Simulation summary

| crystal | space group | functional | remark | energy of formation [eV per atom] |
|---|---|---|---|---|
| S2Sb2Te | I4/mmm, #139 | WC | doubtful: it includes the strain energy of another functional's geometry | -0.05 |